[r²SCAN+rVV10] bare GaN(10-10) surface, reaction GeH4(g) → GeH3* + H* (dissociative adsorption; GeH3 goes to the N atom and H to the Ga atom) at two top atoms that face each other across a trough (bare Ga and bare N), in-plane supercell area 1.32 nm²: Bader charge of the reacting Ga atom at the transition state = 1.56 e, Bader charge of the reacting N atom at the transition state = -1.58 e, Bader charge of the reacting Ge atom at the transition state = 1.47 e, Bader charge of the reacting H atom at the transition state = -0.43 e